When the band of the rock of CH3 bonded to C (mixed with the wag of CH2 bonded to C and three Mo; C-C stretch of CH3 bonded to C; the higher in wavenumber of 2 such; one mode per cell) at the reacting site before the step Et* + H* → C2H6 (earlier: C2H6 dissociates at a bond to H) on bare Mo(110) (1.1 nm² cell) is calculated with DFT-PBEsol (remark: such values missed their lab check in r2SCAN+rVV10), the harmonic vibrational wavenumber ν̃ is 1021 1/cm. When Ga-site Be complexed with As-site S in CuAu-type In0.5Ga0.5As (In and Ga in alternate (001) planes (the real alloy is mostly random), charge 0, Cs symmetry, local vibrational mode: the highest of 3) is calculated with PBEsol at r2SCAN's lattice, the ω_harm (64-site cell, 1 k-point) is 447 1/cm. When B on Be's site next to B on Be's site in wurtzite BeO (P63mc) (charge -2, C1 symmetry, local vibrational mode: the 2nd highest of 2) is calculated with DFT-r2SCAN (remark: its lab check passed, but had no case like this), the ω_harm is 1205 1/cm, the harmonic LVM frequency with the defect's B pair as ¹⁰B–¹⁰B instead of ¹¹B–¹¹B is 1235 1/cm and the harmonic vibrational frequency with ¹⁸O substituted for ¹⁶O at an O site 1.39 Å from the defect B atom is 1187 1/cm. When the band of the O-H stretch of hydrogen-bonded OH bonded to two Zn (one mode per cell) at the reacting site after the step O-SiH3* + H2O → O-SiH2(OH)* + H2 (earlier: SiH3(NiPr2) binds at O-H and loses NiPr2 as HNiPr2) on a-InGaZnO4 terminated by OH at an areal density of 6.9 nm⁻² (cell covering 1.2 square nanometres) is calculated with rev-vdW-DF2 (remark: such values missed their lab check in r2SCAN+rVV10; one small patch, and a learned potential made the glass; the product may have lower forms), the harmonic vibrational wavenumber ν̃ is 3495 1/cm. When the band of the Si-O stretch of O bonded to Al and Si (mixed with the Al-O stretch of O bonded to Al and Si; one mode per cell) at the reacting site before the step Al-O-H* + Hf(NMe2)4 → Al-O-Hf(NMe2)3* + HNMe2 (earlier: AlMe3 monomer binds at O-H and loses Me as CH4, then H2O replaces the grafted group's Me with OH, releasing CH4 (twice)) on α-cristobalite SiO2(101) with 4.9 single silanols per nm² (1.6 nm² cell) is calculated with rev-vdW-DF2 (remark: such values missed their lab check in r2SCAN+rVV10), the harmonic vibrational wavenumber ν̃ is 1080 1/cm. When C on As's site next to Si on B's site in cubic BAs (F-43m) (charge 0, C3v symmetry, local vibrational mode: the highest of 9) is calculated with DFT-r2SCAN, the ω_harm is 797 1/cm, the ω_harm (64-site cell, 1 k-point) is 768 1/cm, the ω_harm (¹²C → ¹³C at the defect's C) is 776 1/cm and the wavenumber ν̃ in the harmonic approximation (Si-30 replacing Si-28 on the defect's Si site) is 795 1/cm. We ran PBEsol at r2SCAN's lattice on Si on B's site next to interstitial H in BN (F-43m) (charge 0, C3v symmetry, local vibrational mode: the 2nd highest of 2, 2-fold degenerate) and found that its ω_harm is 1789 1/cm. When the band of the O-H stretch of hydrogen-bonded OH bonded to two Hf (3 modes per cell) at the reacting site before the step O-H* + TaCl5 → O-TaCl4* + HCl on hydroxylated (-111) face of monoclinic-phase HfO2 with singly coordinated OH at 2.3 nm⁻² and bridging OH at 2.3 nm⁻² (cell covering 1.3 square nanometres) is calculated with r2SCAN+rVV10 (remark: such values missed their lab check in r2SCAN+rVV10), the intensity-weighted average harmonic wavenumber is 3109 1/cm and the harmonic freq. (deuterated, H → D) is 2268 1/cm. When the band of the rock of CH3 bonded to C (the 3rd highest in wavenumber of 4 such; 2 modes per cell) at the reacting site after the step AlMe2(OiPr) → AlMe(OiPr)* + Me* on pristine Ru(0001) slab (cell covering 1.0 square nanometres) is calculated with DFT-PBEsol (remark: such values missed their lab check in r2SCAN+rVV10; the product may have lower forms), the intensity-weighted average harmonic wavenumber is 870 1/cm. We ran DFT-r2SCAN on N on C's site next to O on C's site in 4H-SiC (P63mc) (4H polytype, charge -1, C1 symmetry, local vibrational mode: the 2nd highest of 2, in a phonon gap) (remark: its lab check passed, but had no case like this) and found that its ω_harm is 662 1/cm, its harmonic vibrational frequency with ¹⁸O substituted for ¹⁶O at the defect O atom is 657 1/cm and its harmonic vibrational frequency with the defect's ¹⁴N replaced by ¹⁵N is 661 1/cm. We ran PBEsol at r2SCAN's lattice on In on Cd's site next to interstitial H in zinc-blende CdTe (F-43m) (charge 0, C3v symmetry, local vibrational mode: the 2nd highest of 3, a bend or wag of H across its bond to In, 2-fold degenerate) and found that its ω_harm (64-site cell, 1 k-point) is 514 1/cm. When the band of the antisymmetric C-H stretch of CH2 bonded to C and N (one mode per cell) at the reacting site after the step Si-H* + Hf(NEtMe)4 → Si-Hf(NEtMe)3* + HNEtMe on H-passivated Si0.5Ge0.5(100)-2×1 surface with one H atom per dimer atom (cell covering 1.2 square nanometres) is calculated with rev-vdW-DF2 (remark: one random arrangement of the alloy; the product may have lower forms), the harmonic vibrational wavenumber ν̃ is 2866 1/cm. When Zn-site Al complexed with Te-site N in sphalerite ZnTe (charge 0, C3v symmetry, local vibrational mode: the 2nd highest of 4 found about its light atoms, 2-fold degenerate) is calculated with DFT-r2SCAN (remark: further local modes may be missing), the ω_harm is 447 1/cm, the ω_harm (64-site cell, 1 k-point) is 449 1/cm and the harmonic vibrational frequency with the defect's ¹⁴N replaced by ¹⁵N is 433 1/cm. We ran HSE06 at r2SCAN's lattice on Ge-site Si complexed with a H interstitial defect in rutile GeO2 (charge +1, Cs symmetry, local vibrational mode: the 3rd highest of 4, a bend or wag of H across its bond to O) and found that its ω_harm is 960 1/cm. When the band of the O-H stretch of weakly hydrogen-bonded OH bonded to Hf and three Mg (the lower in wavenumber of 2 such; one mode per cell) at the reacting site after the step O-H* + Hf(NMe2)4 → O-Hf(NMe2)3* + HNMe2 on MgO(111) with a bridging OH density of 13.1 nm⁻² (cell covering 0.9 square nanometres) is calculated with DFT-PBEsol (remark: such values missed their lab check in r2SCAN+rVV10; the product may have lower forms), the harmonic vibrational wavenumber ν̃ is 3588 1/cm. When Ga-site B complexed with Ga-site Ca in wurtzite GaN (charge -1, Cs symmetry, local vibrational mode: the 8th highest of 8 found about its light atoms, in a phonon gap) is calculated with DFT-r2SCAN (remark: its lab check passed, but had no case like this; the structure may be metastable in r2SCAN), the ω_harm is 447 1/cm and the harmonic vibrational frequency with the defect's ¹¹B replaced by ¹⁰B is 451 1/cm.